Calculated properties

Task: estimate the PBEsol+D4 result for NpSe3 (space group P21/m, monoclinic).
Answer: DOS within ~0.2 eV of E_F 1.617 states/eV per atom, spin polarization near E_F 100 % and maximum site-projected spin moment 3.183 μB

Q: What does DFT (LDA) give for the (110) surface of Hf5CN4 (space group I4/mmm) (9.0 Å film)?
A: The DOS within ~0.2 eV of E_F is 0.250 states/eV per atom.

Task: estimate the vdW-DF3-opt2 result for YGeS (space group I4/mmm, tetragonal).
Answer: DOS within ~0.2 eV of E_F 0.346 states/eV per atom

Task: estimate the vdW-DF2 result for the (11-20) surface of PtAu2 (space group P-3m1) (5.7 Å film).
Answer: DOS within ~0.2 eV of E_F 0.555 states/eV per atom

Q: What does hybrid DFT (HSE06) give for the (1 0 0) face of La4Sn2O (space group I4/mmm, tetragonal) (film 12.1 angstroms in thickness)?
A: The DOS within ~0.2 eV of E_F is 0.918 states/eV per atom.

Q: What does DFT (LDA) give for V3Mo4 (space group I4/mmm, tetragonal)?
A: The DOS within ~0.2 eV of E_F is 0.589 states/eV per atom.

Q: What does HSEsol give for D019 Ti3Sn (space group P63/mmc)?
A: The DOS within ~0.2 eV of E_F is 0.796 states/eV per atom.

Q: What does DFT (r2SCAN) give for the (1 1 0) face of RhCu5 (space group P4/mmm, tetragonal) (film 11.0 angstroms in thickness)?
A: The DOS within ~0.2 eV of E_F is 0.737 states/eV per atom.

Q: What does DFT (r2SCAN) give for the (100) surface of AgAl3 (space group P4/nmm) (12.9 Å film) (remark: doubtful)?
A: The DOS within ~0.2 eV of E_F is 0.346 states/eV per atom.

Q: What does HSEsol give for Ba2AgSi (space group R3m, rhombohedral)?
A: The DOS within ~0.2 eV of E_F is 0.437 states/eV per atom and the ⟨v_F⟩ is 3.497 10⁵ m/s.

Q: What does SOGGA give for the (11-20) face of V2RhC (space group P63/mmc, hexagonal) (film 7.1 angstroms in thickness)?
A: The DOS within ~0.2 eV of E_F is 0.901 states/eV per atom.

Q: What does hybrid DFT (HSE06) give for the (110) surface of TaNb3Ru4 (space group P4/mmm) (6.4 Å film)?
A: The DOS within ~0.2 eV of E_F is 0.480 states/eV per atom.